1. CdSiNSb [P3m1], +1.5% uniaxial strain along [1-100], other dimensions held: GGA-PBE (remark: without LO-TO splitting) top zone-centre optical mode 832 1/cm
2. AgH$_8$Li$_2$N$_4$Na [C2], +3.6% uniaxial strain along [001], other dimensions held: GGA-PBEsol m$_e$* 0.57 mₑ
3. Ge$_4$N$_8$SiSn [Pm]: HSE06@PBE theoretical E$_g$ 3.29 eV
4. WMo3Te8 [Pmm2]: r²SCAN+rVV10 (remark: doubtful: two programs disagree under rev-vdW-DF2) hole conductivity effective mass (directional harmonic mean) 1.361 mₑ
5. BaSrHfZrO6 [Pmmm]: DFT-LDA (remark: doubtful: it includes the strain energy of another functional's geometry) E$_f$ -3.70 eV atom⁻¹
6. L10 NiFe [P4/mmm], started as P4/mmm: DFT-LDA DOS near E$_F$ (about ±0.2 eV) 0.670 states/eV per atom, Fermi-surface average of v$_F$ 4.194 10⁵ m/s, spin polarisation of the electronic states near the Fermi level -12.85 %, largest single-site spin moment (m$_{max}$) 2.398 μB, energy per atom referenced to the P4mm structure -19.09 meV per atom [measured: Fe0.5Ni0.5 (alloy, Fm-3m): ordered moment = 2.6 μB (for Fe, neutron diffraction and magnetometry)]
7. Cr$_2$K$_3$NaO$_8$ [P-3m1], +2% uniaxial strain along [0001]: r²SCAN m$_e$* 5.27 mₑ
8. Ga$_4$Ni$_7$Zn$_3$ [R3]: GGA-PBE unit cell dimension a 10.96 Å, c lattice constant 5.014 Å
9. Sn3Ge3Si2 [P3m1]: DFT-LDA volume 25.2 Å^3/atom
10. V$_2$W$_3$ [C2/m], +2.4% uniaxial strain along [001]: GGA-PBEsol DOS near E$_F$ (about ±0.2 eV) 0.594 states/eV per atom, longitudinal stress in uniaxial tension (+) or compression (−) 5.525 GPa
11. Na$_5$NiO$_2$S [P4/mmm]: r²SCAN net spin moment 0.11 μ_B/atom
12. MoSe$_2$Te$_2$W [P-6m2], -2.25% biaxial strain in the (0001) plane: HSE theoretical E$_g$ 0.80 eV
13. Ge$_2$NiO$_7$Sr$_2$ [P2$_1$2$_1$2]: PBE+U largest single-site spin moment (m$_{max}$) 1.800 μB
14. NaMgNdHg [F-43m], -1% uniaxial strain along [001]: GGA-PBEsol (remark: not the ground state) mass density 6.253 g/cm³, mean nearest-neighbour distance 3.234 Å, shortest bond length from Nd to its first coordination sphere 3.234 Å, longest Nd bond length in the first coordination shell 3.234 Å, mean strain normal to the load axis 0.382 %
15. HfMoN [P3m1]: GGA-PBEsol volume 13.5 Å^3/atom
16. MoAs2 [I4/mmm]: DFT-LDA (remark: doubtful) Fermi-surface average of v$_F$ 5.661 10⁵ m/s